DFT results

compound & space group & method & result \\
\hline
GeWO₅ & No. 6 & PBEsol & average electron effective mass 0.66 m_e \\
Fe₇W & No. 229 & MACE-MPA-0 (machine-learned potential) & G_Hill 86.79 GPa; VRH Young's modulus 228.4 GPa; elastic stiffness coefficient c11 275.9 GPa; elastic stiffness coefficient c12 172.3 GPa; elastic stiffness coefficient c44 122.7 GPa; Voigt-Reuss-Hill Poisson ratio ν_VRH 0.316 \\